Calculated properties

Compound & Symmetry & Case & Theory & Remark & ΔE$_f$ [eV] \\
\hline
Si$_3$C & P$\bar{3}$m1 & neutral C-on-Si antisite (next to 3 C), supercell of 32 atoms, under silicon-rich conditions & r²SCAN & - & 3.72 \\
scheelite-type YVO4 & I41/a & neutral V-on-Y antisite, 24-atom cell, from the pure elements & OFR2 & doubtful: it includes the strain energy of another functional's geometry & 5.65 \\
BiSn$_2$Pt$_9$ & P4/mmm & neutral C interstitial, 24-site supercell, all Δμ = 0 relative to the elemental phases & r²SCAN & - & 2.78 \\
TaHf$_2$Ge$_6$ & C222 & neutral vacancy on the Hf sublattice, 36-site supercell, all Δμ = 0 relative to the elemental phases & r²SCAN+SOC & doubtful: it includes the strain energy of another functional's geometry & 3.65 \\
W$_2$Ta$_2$S$_3$Se$_5$ & Pm & neutral vacancy on the W sublattice (next to 1 S and 5 Se), 24-site supercell, all Δμ = 0 relative to the elemental phases & r²SCAN+SOC & doubtful: it includes the strain energy of another functional's geometry & 4.56 \\
Zr2N2O & C2/m & neutral Zr vacancy (6-fold site), 30-atom cell, from the pure elements & r²SCAN+rVV10 & - & 12.62 \\
ZrYB$_4$ & P6/mmm & neutral Zr-on-Y antisite, 24-site supercell, all Δμ = 0 relative to the elemental phases & HSE & doubtful: it includes the strain energy of another functional's geometry & -1.17 \\
ordered Hf$_{0.25}$Zr$_{0.75}$Bi & Pmmn & neutral Zr-on-Hf antisite, 32-site supercell, all Δμ = 0 relative to the elemental phases & r²SCAN & - & -0.45 \\
Ta3Nb3AsP5 & P1 & neutral Ta vacancy (next to 2 As and 4 P), 48-atom cell, from the pure elements & PET-OMAD-S (machine-learned potential) & - & 2.95 \\
Hf3ZrSb2As2 & P3m1 & neutral As vacancy (next to 3 Hf and 3 Zr), 32-atom cell, from the pure elements & PET-OMat-S (machine-learned potential) & - & 3.77 \\
Cd$_5$B$_3$O$_9$F & Cm & neutral vacancy on the O sublattice (site 1 of 5), 36-site supercell, all Δμ = 0 relative to the elemental phases & r²SCAN+D4 & doubtful: it includes the strain energy of another functional's geometry & 4.86 \\
Sr5Ag2In & Fmmm & neutral In-on-Ag antisite (site 2 of 2), 32-atom cell, from the pure elements & r²SCAN & doubtful: a label or description may not fit the structure that was computed & -0.41 \\
BiPtHf$_6$ & Pm$\bar{3}$ & neutral vacancy on the Bi sublattice, 32-site supercell, all Δμ = 0 relative to the elemental phases & GGA-PBEsol & - & 3.45 \\
KCsO & C2/m & neutral K interstitial, 36-site supercell, all Δμ = 0 relative to the elemental phases & GGA-PBEsol & - & 0.51 \\
Co$_2$Y$_2$Mg$_3$ & Cmmm & neutral vacancy on the Y sublattice, 35-site supercell, all Δμ = 0 relative to the elemental phases & GGA-PBEsol & doubtful: the cells may be in different spin or electronic states, so their differences needn't come from the stated change & 3.56 \\
TaZr$_3$C$_2$N$_2$ & R$\bar{3}$m & neutral N-on-C antisite, 32-site supercell, all Δμ = 0 relative to the elemental phases & GGA-PBEsol & - & -1.45 \\
Heusler GaFe$_2$Ti & - & neutral vacancy on the Fe sublattice, 32-site supercell, all Δμ = 0 relative to the elemental phases & r²SCAN+rVV10 & doubtful & 0.46 \\
Ni$_5$Co$_4$Fe$_3$ & P$\bar{4}$m2 & neutral vacancy on the Fe sublattice (next to 6 Co and 6 Ni), 48-site supercell, all Δμ = 0 relative to the elemental phases & r²SCAN & doubtful: it includes the strain energy of another functional's geometry & 2.08 \\
TaBiCa$_2$O$_6$ & R$\bar{3}$ & neutral vacancy on the O sublattice, 30-site supercell, all Δμ = 0 relative to the elemental phases & HSE & doubtful: the cells may differ in a second way, such as a distortion that only some of them made, so their differences needn't come from the stated change & 4.18 \\
Ga$_3$In$_2$As$_4$Sb & I$\bar{4}$m2 & neutral As interstitial, 30-site supercell, all Δμ = 0 relative to the elemental phases & SOGGA11 & doubtful: it includes the strain energy of another functional's geometry & 1.50 \\
In$_2$CuAgAu$_2$ & P$\bar{4}$m2 & neutral Au-on-Ag antisite, 24-site supercell, all Δμ = 0 relative to the elemental phases & HSE & doubtful: it includes the strain energy of another functional's geometry & -0.19 \\
AlInCu$_2$Ni$_2$Ti$_2$ & P$\bar{4}$m2 & neutral vacancy on the Ti sublattice (14-fold site), 32-site supercell, all Δμ = 0 relative to the elemental phases & r²SCAN & - & 2.18 \\
TaRb$_3$S$_2$Se$_2$ & Fmm2 & neutral vacancy on the Se sublattice, 32-site supercell, all Δμ = 0 relative to the elemental phases & r²SCAN & - & 4.24 \\
Pd$_9$ZrSb$_2$ & P4/mmm & neutral vacancy on the Pd sublattice (site 1 of 4), 24-site supercell, all Δμ = 0 relative to the elemental phases & GGA-PBEsol & - & 2.25 \\
nickel monoaluminide & P$\bar{3}$m1 & neutral Al-on-Ni antisite (next to 3 Al and 9 Ni), supercell of 54 atoms, under aluminum-rich conditions & PET-OMat-S (machine-learned potential) & - & -1.04 \\
Hg$_4$CdSSe$_4$ & Imm2 & neutral S interstitial, 30-site supercell, all Δμ = 0 relative to the elemental phases & r²SCAN & - & 1.14 \\
In$_3$AuZr$_4$ & P4/mmm & neutral vacancy on the In sublattice (site 1 of 2), 32-site supercell, all Δμ = 0 relative to the elemental phases & MS0 & doubtful: it includes the strain energy of another functional's geometry & 2.78 \\
AlWTi$_2$ & P4/mmm & neutral vacancy on the Al sublattice, 32-site supercell, all Δμ = 0 relative to the elemental phases & HSE & doubtful: it includes the strain energy of another functional's geometry & 3.46 \\
Cu$_4$AuU & F$\bar{4}$3m & neutral Au-on-U antisite, 24-site supercell, all Δμ = 0 relative to the elemental phases & LDA & not the ground state & 0.32 \\
CdZn2Te3 & C2221 & neutral Te vacancy (next to 2 Cd and 2 Zn), 24-atom cell, from the pure elements & MS-PBEl & doubtful: it includes the strain energy of another functional's geometry & 2.46 \\
Ni$_3$RuTi$_4$Si$_4$ & Pm & neutral vacancy on the Si sublattice (site 4 of 4), 24-site supercell, all Δμ = 0 relative to the elemental phases & PET-OMAD-S (machine-learned potential) & - & 3.78 \\
ZnAuNi$_2$ & P4/mmm & neutral Zn-on-Au antisite, 32-site supercell, all Δμ = 0 relative to the elemental phases & GGA-PBEsol & - & -0.51 \\